Computed values

When Ag2RhHfO5 [P2_1, no. 4] is calculated with r²SCAN, the mean atomic volume is 12.7 Å³/atom.

We ran r2SCAN+rVV10 on Ru2IrO7 [P2_1/c, no. 14] (remark: without spin-orbit coupling) and found that its theoretical band gap is 0.07 eV.

We ran r2SCAN+U on Cu8Al4CrGeO14 [Cm, no. 8] and found that its formation energy is -1.92 eV/atom.

When WFePt2 [I4/mmm] is calculated with r²SCAN, the formation energy is -0.21 eV/atom.

We ran PET-MAD, harmonic, on a structure that the potential relaxed and DFT didn't on Bi2CuInO6 [C2/m, no. 12] and found that its MLIP-predicted lowest ω_opt(Γ) (< 0 if imaginary) is 68 1/cm, its highest Γ-point phonon frequency without LO-TO splitting (machine-learning potential) is 586 1/cm, its phonon ω_min over cell-doubling q (ML potential, < 0 if imaginary) is 13 1/cm, its largest imaginary phonon frequency from a machine-learning potential (given as negative, 0 if none) is 0 1/cm, its phonon ω_max (MLIP) is 607 1/cm and its average vibrational frequency calculated with a machine-learned force field is 266 1/cm.

When CsCr2OsO6 [P6_322, no. 182] is calculated with r2SCAN+U, the formation energy is -1.93 eV/atom.

We ran r²SCAN on AgGeF3 [P21/c] and found that its theoretical band gap is 2.94 eV.

When Y2Ti2Si3 [Cmcm, no. 63] is calculated with r²SCAN, the mean atomic volume is 19.5 Å³/atom.

We ran r²SCAN on CrRu3Si4 [P2_1, no. 4] and found that its magnetization M is 0.00 Bohr magnetons per atom.

When Y2Be2[B2O6(OH)](OH)3 [P2_1, no. 4] is calculated with r²SCAN, the G is 90 GPa and the E is 226 GPa.

When MnPdZn [P4/mmm, no. 123] is calculated with r²SCAN, the G is 55 GPa and the E is 143 GPa.

When PtV2Te3 [Cm, no. 8] is calculated with r2SCAN+rVV10, the mean atomic volume is 22.6 Å³/atom.